{"compound": "amorphous Al2O3 with 7.2 OH groups/nm²", "system": "Cl atom (no bond to the surface; accepting 2 H bonds from O) of reacted Si(nPr)Cl3 (split into C3H7Cl2Si (on O) and Cl (with no bond to the surface)), surface coverage 0.90 nm⁻²", "method": "r²SCAN+rVV10", "remark": "one small patch, and a learned potential made the glass; the surface is metastable, as it has a lower form; other products may be lower", "d_min(H···A) for H-bonds accepted from O [Å]": 1.80, "z − z(top heavy atom of the adsorbate-free surface) [Å]": 0.4}